Calculations on orthorhombic magnesium hafnium oxide MgHf2O5 [Cmcm, No. 63] (+0.75% uniaxial deformation along [001]) with GGA-PBEsol (remark: doubtful) yield a mh* (harmonic average over directions) of 1.028 m_0.

Calculations on cubic sodium oxide Na2O [Fm-3m, No. 225] (sheared by +1.5% between the [001] and [110] axes) with r2SCAN+D3(BJ) (remark: doubtful) yield a mh* (harmonic average over directions) of 5.259 m_0.

With GGA-PBE, we obtain for triclinic GeN4OSeSi3 [P1, No. 1] (remark: doubtful) a mh* (harmonic average over directions) of 3.156 m_0.

With GFN1-xTB (tight binding), we obtain for GeSi5N8 [Pm] (+1.6% biaxial strain in the (010) plane) a mh* (harmonic average over directions) of 1.940 m_0, a ΔE vs. the undeformed cell of 6.980 meV/atom and an average in-plane stress (tensile positive) of 5.926 GPa.

Calculations on tetragonal ordered Hf0.25Zr0.75O2 [I-42m, No. 121] (under biaxial strain of -0.8% in the (110) plane) with GGA-PBE (remark: doubtful) yield a mh* (harmonic average over directions) of 1.562 m_0.

Calculations on vacancy-ordered double perovskite Cl6Cs2Ti (at a pressure of 6 GPa) with GGA-PBE (remark: doubtful) yield a mh* (harmonic average over directions) of 1.464 m_0.

With GGA-PBEsol, we obtain for AlN [Fm-3m] (at 1.5 GPa) a mh* (harmonic average over directions) of 0.580 m_0.

With GLLB-SC, we obtain for monoclinic GeMg2N4Si [Pc, No. 7] (sheared by +4.5% between the [100] and [010] axes) a mh* (harmonic average over directions) of 1.980 m_0.

Calculations on rhombohedral HfO6SiZn2 [R3, No. 146] with GGA-PBE yield a mh* (harmonic average over directions) of 1.293 m_0.

Calculations on trigonal scandium indium nitride Sc2InN3 [P-3m1, No. 164] (at a pressure of 4.5 GPa) with GGA-PBEsol yield a mh* (harmonic average over directions) of 0.404 m_0.

With r²SCAN, we obtain for orthorhombic AlAs2B [I2_12_12_1, No. 24] (-2% uniaxial deformation along [001]) a mh* (harmonic average over directions) of 0.251 m_0, a ΔE vs. the undeformed cell of 2.609 meV/atom and an axial stress under uniaxial loading (tensile positive) of -2.262 GPa.

With GGA-PBEsol, we obtain for high tridymite (O2Si) (under biaxial strain of -1.2% in the (0001) plane) (remark: doubtful) a mh* (harmonic average over directions) of 1.422 m_0.

With GGA-PBE, we obtain for Cd4ZnTe5 [Imm2] (-4.5% biaxial strain in the (001) plane) a mh* (harmonic average over directions) of 0.140 m_0, a ΔE vs. the undeformed cell of 19.90 meV/atom and an average in-plane stress (tensile positive) of -2.116 GPa.

With GFN1-xTB (tight binding), we obtain for trigonal ordered Sn0.5Si4.5C [P3, No. 143] ((0001) in-plane biaxial strain of +2%, no out-of-plane cell relaxation) a mh* (harmonic average over directions) of 0.874 m_0, a ΔE vs. the undeformed cell of 12.21 meV/atom and an average in-plane stress (tensile positive) of 5.141 GPa.

With revPBE, we obtain for trigonal Mg4O8SiSn [P3m1, No. 156] (same cell size and shape as Mg4GeSiO8) a mh* (harmonic average over directions) of 2.925 m_0.

With GFN1-xTB (tight binding), we obtain for monoclinic MoSSe [C2/m, No. 12] (remark: doubtful: it relaxed to a cell whose proportions differ from the given one's by over 8%) a mh* (harmonic average over directions) of 1.340 m_0.

With LAK, we obtain for SiGe5N8 [Pm] (-1.5% biaxial strain in the (001) plane) (remark: doubtful) a mh* (harmonic average over directions) of 3.951 m_0.

Calculations on diopside (CaMgO6Si2) [C2/c, No. 15] (under biaxial strain of -2% in the (001) plane) with LDA yield a mh* (harmonic average over directions) of 3.122 m_0, a ΔE vs. the undeformed cell of 7.657 meV/atom and an average in-plane stress (tensile positive) of -5.595 GPa.

With SCAN, we obtain for monoclinic AlB2In3N6 [Cm, No. 8] (at a pressure of 5 GPa) a mh* (harmonic average over directions) of 0.461 m_0.

With GGA-PBEsol, we obtain for trigonal ordered ZnSe0.5Te0.5 [P3m1, No. 156] a mh* (harmonic average over directions) of 0.204 m_0, a VRH shear modulus G of 25.11 GPa, an E_VRH of 65.56 GPa, a c11 of 91.13 GPa and a c12 of 41.54 GPa.

With GGA-PBEsol, we obtain for tetragonal GeO6Sc2Zn [I4/m, No. 87] a mh* (harmonic average over directions) of 0.959 m_0.

Calculations on monoclinic hafnium zirconium titanium oxide HfZr2TiO8 [Pm, No. 6] (under biaxial strain of -3% in the (001) plane) with GGA-PBEsol (remark: doubtful) yield a mh* (harmonic average over directions) of 3.382 m_0.

With r2SCAN+D3(BJ), we obtain for trigonal ordered In0.625Ga0.375S [P3m1, No. 156] a mh* (harmonic average over directions) of 0.398 m_0.

Calculations on rhombohedral S4Se3Zn7 [R3m, No. 160] with GGA-PBEsol yield a mh* (harmonic average over directions) of 0.349 m_0.

Calculations on AsPSeTe2 [R3m] with LDA yield a mh* (harmonic average over directions) of 0.180 m_0, a VRH shear modulus G of 28.10 GPa, an E_VRH of 69.64 GPa, a c11 of 120.7 GPa and a c12 of 26.76 GPa.

Calculations on AgCl6Cs2Sb double perovskite (sheared by +5.4% between the [110] and [001] axes) with BLYP (remark: doubtful) yield a mh* (harmonic average over directions) of 0.493 m_0.

With vdW-DF2, we obtain for trigonal ordered MgS0.875Se0.125 [P3m1, No. 156] a mh* (harmonic average over directions) of 0.779 m_0.

With GGA-PBE, we obtain for a 2D sheet of Bi2S2Sb2SeTe3 a mh* (harmonic average over directions) of 0.295 m_0.

Calculations on rhombohedral AlBN2 [R3m, No. 160] (under biaxial strain of +2% in the (0001) plane) with r²SCAN (remark: doubtful) yield a mh* (harmonic average over directions) of 0.634 m_0.

With r²SCAN, we obtain for delafossite CuO2Rh [R-3m, No. 166] (+1.6% uniaxial deformation along [1-100]) (remark: doubtful) a mh* (harmonic average over directions) of 1.975 m_0.

Calculations on hexagonal indium gallium aluminum oxide In2GaAlO6 [P-6m2, No. 187] (under biaxial strain of -2.25% in the (0001) plane) with r²SCAN (remark: doubtful) yield a mh* (harmonic average over directions) of 2.224 m_0.

Calculations on tetragonal lanthanum yttrium scandium oxide LaYSc2O6 [P4/mmm, No. 123] with MS2 (remark: doubtful) yield a mh* (harmonic average over directions) of 0.963 m_0.